Simulation summary

* C$_{3}$GaNSi$_{3}$ (space group #6), Se interstitial: r²SCAN relaxation volume of one Se interstitial 23.2 Å³, net cell magnetic moment change ΔM for one added Se atom 0.00 μ_B
* Y4Si3 (space group I-43d), interstitial Se: r²SCAN (remark: with one Si atom pushed out of its site) relaxation volume of one Se interstitial 18.8 Å³